First-principles data

According to LAK on r²SCAN geometries, an O atom (bonded to 4 Zn; 3.39 Å from the defect) at an O vacancy holding two H (charge +2; as one H on metal and a hydroxyl; the missing O was bonded to 2 In and 2 Zn; nearest metals Zn at 2.0 Å, In at 2.1 Å, In at 2.6 Å, Zn at 3.0 Å and Zn at 3.0 Å) in indium zinc oxide (amorphous, 1 In per 2 Zn) (remark: such values missed their lab check; a learned potential made the glass) has a ¹⁷O quadrupole coupling C_Q (eQV_zz/h) of 2.87 MHz.
According to HSE06-D3//r²SCAN+rVV10, B2H6 adsorbed on bare monoclinic HfO2(-111) (coverage 0.76 per nm², intact) (remark: not checked against measurements; at best metastable, as a reacted form is lower in r2SCAN+rVV10) has an adsorbate binding energy Eb (more negative = stronger binding) of -0.65 eV.
According to r²SCAN on HSE06 geometries, a Ga substitutional on Si (Ga_Si) in 4H-silicon carbide (4H polytype, charge 0, spin 1/2, on the hexagonal site of Si, about C1 symmetry, nucleus: Ga with 4 C at 1.98 to 2.06 Å, part of the defect, 2.06 Å from the atom with the most spin) (remark: the isotropic part lacks core polarization; in a test radical the isotropic part was over 25% off the all-electron value) has a Fermi contact term for ⁶⁹Ga of -74.5 MHz and a b(⁶⁹Ga) (axial hf term, A∥ = a + 2b) of 17.0 MHz.
According to r²SCAN+rVV10, the etch step (*Ge)2(*SiH)SiH + HCl(g) → (*Ge)(*SiH)SiHCl + *GeH (HCl breaking the Si-Ge back bond; Ge in place of two of the site's Si neighbours) on Si(100)-(2×1):H with one H on each dimer atom (1.18 nm² cell) has a ΔZPE of adsorption before reaction of 0.03 eV and a zero-point vibrational energy correction to the reaction energy, separated reactants to product of 0.06 eV.
According to r²SCAN+rVV10, the reaction SiH3CH3(g) + H* → SiH2CH3* + H2(g) (exchange with a surface group; the two bonds swap partners) at a surface Ge atom next to Ge on H-covered Si(001)-2×1 (2.36 nm² cell) has an outward dipole change Δμ per cell (TS − initial surface) of 0.62 e Å, a Hirshfeld partial charge of the reacting Ge at the TS of -0.07 e, a Hirshfeld partial charge of the reacting Si at the TS of 0.38 e and a post-step minus pre-step surface dipole moment per cell (outward positive, any released gas excluded) of 0.18 e Å.
According to ωB97M-V//ωB97X-D3(BJ), gaseous RuCl2(NH2) (name: amidodichlororuthenium) has a spin degeneracy of the electronic ground state of 2.
At the HISS level, an O vacancy defect near the interface of an amorphous Al2O3 film with a β-Ga2O3(-201) substrate (4.4 Å into the amorphous Al2O3 from interface 2, at a site bonded to 3 Al) (remark: one site in one model; a nearby site is lower; a lower state of another sort isn't counted; a lower structure may be missing; the same calculation in HSE06 missed its lab check) shows a spacing of the (q/q−1) and (q+1/q) charge transition levels, U_eff = ε(q/q−1) − ε(q+1/q), at q = +1 of 0.62 eV.
According to r²SCAN, hydrogen interstitial defect in amorphous In-Ga-Zn oxide of metal composition In:Ga:Zn = 3:1:2 (charge -1, with H bonded to Ga at 1.58 Å, In at 2.23 Å, and 2.64 Å from the nearest O) (remark: a learned potential made the glass; this method's wavenumbers just missed their lab check) has a harmonic ν_max of H of 1837 1/cm and a H Bader charge of -0.43 e.
According to r²SCAN+rVV10, SiMe3F adsorbed on amorphous Al2O3 with 7.2 OH per nm² (coverage 0.90 per nm², intact) (remark: one small patch, and a learned potential made the glass; the surface is metastable, as it has a lower form) has a d_min(F_ads-Al_surf) of 1.98 Å, a largest change in Si-F bond length on adsorption of 0.057 Å and a largest change in Si-C bond length on adsorption of -0.016 Å.
At the r²SCAN+rVV10 level, a 4-atom Re cluster on graphene (unreacted with the surface) (remark: this method missed its lab check) shows an energy of the heaped or upright form less the flat-lying form of -0.64 eV.
According to binary-encounter-Bethe (BEB) theory on Hartree-Fock orbitals with an ωB97M-V threshold, gaseous BMe2(OiPr) (name: isopropoxydimethylborane) (remark: not checked against measurements) has a Maxwellian EII rate coefficient at kT_e = 2 eV of 1.9e-16 m³/s, a Maxwellian EII rate coefficient at kT_e = 3 eV of 2e-15 m³/s, a Maxwellian EII rate coefficient at kT_e = 5 eV of 1.6e-14 m³/s and a Maxwellian EII rate coefficient at kT_e = 10 eV of 1e-13 m³/s.
At the transition-state theory on r²SCAN+rVV10 level, the reaction EtI → C2H4* + I* + H* (in which further bonds part too; EtI = iodoethane) on Ru(0001) (clean surface) (1.01 nm² cell, gas at 10 Pa) (remark: this method missed its lab check on sticking probabilities; a lower path may exist; a structure isn't fully relaxed; its electronic state is in doubt; other bonds change too) shows a lg(k_rev/s⁻¹), T = 250 °C of -9.5.
At the PBE0-D3(BJ)//ωB97X-D3(BJ) level, the gas-phase dissociation MnCl(CO)2 → MnCl(CO) + CO (remark: not checked against measurements) shows a dissociation energy at 0 K of 0.73 eV.
According to LAK on r²SCAN geometries, a Zn atom (bonded to 4 O; 3.31 Å from the defect) at interstitial H (charge -1; as H on metal; nearest metals Zn at 1.7 Å, Zn at 1.8 Å, Zn at 2.5 Å, Zn at 2.6 Å and Zn at 3.0 Å) in indium zinc oxide (amorphous, 1 In per 3 Zn) (remark: such values missed their lab check; a learned potential made the glass; usually not the lowest form at this charge; includes a lasting rearrangement of the glass) has a ⁶⁷Zn quadrupole coupling constant (C_Q) of 26.0 MHz.
At the r²SCAN+rVV10 level, initially bare CoSi2(111), ending in a Si-Co-Si trilayer, after adsorbing 3.6 H per nm² (1.10 nm² cell) (remark: from a provisional projection) shows an initial-state average ICOHP of the back bonds to Co left unbroken, for surface Si that gains 1 added H neighbors of -2.43 eV and a bond-averaged ICOHP for intact back bonds from surface Si with 1 added H to neighboring Co, after modification of -2.26 eV.
At the ωB97M-V//PBE0-D3(BJ) level, the gas-phase reaction Ta(iBu)Cl4 → TaCl4 + iBu shows a BDE at 298 K of 210.5 kJ/mol, a Gibbs free energy of reaction at 298 K and 1 bar of 152 kJ/mol, a Gibbs free energy of reaction at 500 K and 1 bar of 111 kJ/mol and a Gibbs free energy of reaction at 700 K and 1 bar of 71 kJ/mol.